First-principles data

r²SCAN+rVV10 gives IrCo2Ni(11-20) [P-6m2] (6.5 Å thin film) a density of states within about 0.2 eV of the Fermi energy of 0.843 states/eV per atom, a near-E_F spin polarization of -52.41 % and a largest on-site spin moment of 2.194 Bohr magnetons.
DFT (LDA) gives Ta2W2Mo(10-11) [R-3m] (11.3 Å thin film) a density of states within about 0.2 eV of the Fermi energy of 0.849 states/eV per atom.
DFT-PBEsol gives ZrRuRhGa(110) [F-43m] (6.6 Å thin film) a density of states within about 0.2 eV of the Fermi energy of 0.647 states/eV per atom.
DFT-r2SCAN gives V2AuS4(110) [Imm2] (9.2 Å thin film) a density of states within about 0.2 eV of the Fermi energy of 0.356 states/eV per atom.
r²SCAN+rVV10 gives Y2Cr2CSi2 [C2/m] a density of states within about 0.2 eV of the Fermi energy of 0.362 states/eV per atom.
rev-vdW-DF2 gives BaCu2In(11-20) [R-3m] (9.0 Å thin film) a density of states within about 0.2 eV of the Fermi energy of 0.682 states/eV per atom.
DFT-r2SCAN gives Sc5NO5(100) [C2/m] (14.0 Å thin film) a density of states within about 0.2 eV of the Fermi energy of 0.373 states/eV per atom.
DFT-PBEsol gives CoPt3 [Pm-3m] a density of states within about 0.2 eV of the Fermi energy of 1.364 states/eV per atom, an avg. Fermi velocity v_F of 3.367 10⁵ m/s, a near-E_F spin polarization of -40.00 % and a largest on-site spin moment of 1.943 Bohr magnetons. Experimentally, it has an ordered moment of 1.64 μB (Cu3Au type, for Co, atomically ordered).
DFT (LDA) predicts that IrNi4Zn5(110) [P4/mmm] (4.1 Å thin film) (remark: doubtful) has a density of states within about 0.2 eV of the Fermi energy of 0.599 states/eV per atom.
HSE12s gives MnNi2Zn(100) [I4/mmm] (3.7 Å thin film) (remark: doubtful: the cells may be in different spin or electronic states, so their differences needn't come from the stated change) a density of states within about 0.2 eV of the Fermi energy of 0.291 states/eV per atom and a near-E_F spin polarization of 18.99 %.
DFT-PBEsol predicts that AuCu2Zn(110) [Pmm2] (6.5 Å thin film) (remark: doubtful) has a density of states within about 0.2 eV of the Fermi energy of 0.375 states/eV per atom.
DFT-PBEsol predicts that Sr2PdIn2(010) [C2/m] (8.8 Å thin film) has a density of states within about 0.2 eV of the Fermi energy of 0.703 states/eV per atom.
DFT-PBEsol gives Y4CuZn2Ga [R-3m] a density of states within about 0.2 eV of the Fermi energy of 0.963 states/eV per atom, an isotropic shear modulus μ (Hill approximation) of 34.93 GPa, a Hill-averaged Young's modulus of 89.96 GPa, a single-crystal elastic constant C11 of 123.5 GPa, a single-crystal elastic constant C12 of 47.89 GPa and a single-crystal elastic constant C13 of 41.18 GPa.
DFT-HSE06 gives Ba2Sr3Pd(010) [Immm] (11.9 Å thin film) a density of states within about 0.2 eV of the Fermi energy of 0.798 states/eV per atom.
DFT-PBEsol gives the (110) surface of Pt3Ni5 [P4/mmm] (3.8 Å film) (remark: doubtful) a density of states within about 0.2 eV of the Fermi energy of 1.643 states/eV per atom.
DFT-PBEsol gives Ti6N2O(10-10) [P-31m] (4.5 Å thin film) a density of states within about 0.2 eV of the Fermi energy of 0.722 states/eV per atom.
DFT-HSE06 predicts that the (100) surface of Hf3Si2 [P4/mbm] (10.5 Å film) has a density of states within about 0.2 eV of the Fermi energy of 0.586 states/eV per atom.
r²SCAN+rVV10 gives LaNiCuGa(11-20) [R3m] (10.5 Å thin film) a density of states within about 0.2 eV of the Fermi energy of 0.761 states/eV per atom.
BEEF-vdW gives the (010) surface of La2Fe2Al2C [C2/m] (6.3 Å film) a density of states within about 0.2 eV of the Fermi energy of 1.153 states/eV per atom.
WC gives the (110) surface of SrLaAuGe [F-43m] (10.6 Å film) a density of states within about 0.2 eV of the Fermi energy of 0.176 states/eV per atom.
GAM predicts that Nb7Ru [I4/mmm] has a density of states within about 0.2 eV of the Fermi energy of 0.899 states/eV per atom.
TASK predicts that Sc4Cu2ZnAl(11-20) [R-3m] (11.6 Å thin film) has a density of states within about 0.2 eV of the Fermi energy of 0.642 states/eV per atom.
r²SCAN+SOC gives WRu2Zn [Fm-3m] a density of states within about 0.2 eV of the Fermi energy of 0.128 states/eV per atom.
rev-vdW-DF2 gives a (100) film of Y4ScSb5 (about 14 Å thick ({310} on the underlying cubic axes)) a density of states within about 0.2 eV of the Fermi energy of 0.174 states/eV per atom.
r²SCAN+SOC gives MgPd2Cu [Fm-3m] a density of states within about 0.2 eV of the Fermi energy of 0.175 states/eV per atom and an avg. Fermi velocity v_F of 9.863 10⁵ m/s.
DFT-PBEsol gives NbW(110) [P4/nmm] (11.2 Å thin film) a density of states within about 0.2 eV of the Fermi energy of 1.286 states/eV per atom.
DFT-HSE06 gives TiTa5W6(001) [Immm] (20.3 Å thin film) a density of states within about 0.2 eV of the Fermi energy of 0.808 states/eV per atom.
r²SCAN+D3(BJ) predicts that a two-dimensional structure of NbSe5 [Cmcm] (layer count 2) has a density of states within about 0.2 eV of the Fermi energy of 0.299 states/eV per atom.
DFT (LDA) gives a (11-20) film of Ni2Ga2Al (about 8 Å thick (on the ordered crystal's own axes), with Sn for the outermost Al) a density of states within about 0.2 eV of the Fermi energy of 0.419 states/eV per atom.
DFT-r2SCAN gives Y2Pt6P(0001) [R-3m] (17.0 Å thin film) a density of states within about 0.2 eV of the Fermi energy of 0.293 states/eV per atom.
v2-sregTM gives TiTa2Mo3(110) [P4/mmm] (9.0 Å thin film) a density of states within about 0.2 eV of the Fermi energy of 1.032 states/eV per atom.
LDA (VWN) predicts that Co4Ni(001) [Immm] (18.3 Å thin film) has a density of states within about 0.2 eV of the Fermi energy of 1.187 states/eV per atom, a near-E_F spin polarization of -72.44 % and a largest on-site spin moment of 1.801 Bohr magnetons.